Simulation summary

At the hybrid DFT (HSE06) level, GaInTi₆Se (space group F4̄3m) shows an enthalpy of mixing ΔH_mix from the Fm3̄m end members Ti₆Ga₂Se and Ti₆In₂Se of 5.684 meV atom⁻¹.